DFT results

- La2Pd6P (R-3m, rhombohedral), (0001) face, 11.3 Å thick layer: rev-vdW-DF2 DOS within ~0.2 eV of E_F 0.395 states/eV per atom
- Bi6S11I (P1, triclinic), middle one of the dopant pairs: MS-PBEl (remark: doubtful: it includes the strain energy of another functional's geometry) pair binding energy (negative = bound) -1.121 eV